We ran LDA on intermetallic Ir7In in Fm-3m and found that its bulk elastic modulus is 352 GPa.
When Ti3Ge in Pm-3n is calculated with HSE06, the bulk elastic modulus is 136 GPa.
We ran PET-OMat-S (machine-learned potential) on intermetallic Fe3MnCo2 in Cmmm and found that its bulk elastic modulus is 131 GPa.
When Rh2SbAsSe2 in P21 is calculated with SevenNet-l3i5+D3(BJ) (machine-learned potential), the bulk elastic modulus is 133 GPa.